Simulation summary

Mn4VS5 (space group I4/m, #87) by r2SCAN+rVV10 → volume per atom 16.8 Å³ per atom
RbLiMg2Al2V4Si16O48 (space group P-1, #2) by r²SCAN → shear modulus μ 23 GPa, E-modulus 58 GPa